HSE06 run on B1 magnesium oxide, S incorporated on the O sublattice, charge +1, spin 1/2, about D2h symmetry, nucleus: Mg with 6 O at 2.10 to 2.11 Å, 3.63 Å from the atom with the most spin, mean of 4 alike (remark: the isotropic part lacks core polarization) finished: ²⁵Mg isotropic hyperfine coupling constant = 0.50 MHz, anisotropic ²⁵Mg hyperfine coupling constant b (A∥ = a + 2b) = -0.07 MHz